a-InGaZnO4 (cooling rate 270 K/ps), O atom (bonded to 1 In, 1 Ga and 1 Zn; 2.74 Å from the defect) at an O vacancy holding one H (charge +1; as H on metal; the missing O was bonded to 2 In, 1 Ga and 1 Zn; nearest metals Ga at 1.8 Å, In at 2.2 Å, In at 2.3 Å, Zn at 2.4 Å and In at 3.6 Å)
functional: DFT (r2SCAN)
remark: such values missed their lab check; a learned potential made the glass; the sign means little, as η is near 1
electric quadrupole coupling constant C_Q of the O-17 nucleus: -2.53 MHz
asymmetry ηQ of the quadrupole coupling tensor: 0.90